First-principles data

Compound & Symmetry & Case & Method & Remark & Binding energy E$_{b}$ in the most energetically favorable arrangement identified (positive values indicate attraction) [eV] \\
\hline
Mo (molybdenum) & Im-3m & substitutional Al-Cl pair (both on Mo sites), 108-site supercell & RPBE on rescaled r2SCAN geometries & the same calculation in r2SCAN missed its lab check on indium's pairs in Cu and Ag; may not be converged with the k-mesh & 0.015 \\